DFT results

Crystal  System  Method  Remark  Core-level Zn 2p binding-energy shift (relative to its element's mean in the defect-free film) [eV]
amorphous In-Zn oxide (In:Zn = 1:3)  Zn atom (neighbours O at 1.97, 1.99, 2.00 and 2.00 Å; nearest metal Zn at 2.75 Å), defect-free, quenched sample 6  HSE06 ΔSCF on r2SCAN geometries  not checked against measurements; a learned potential made the glass  -0.31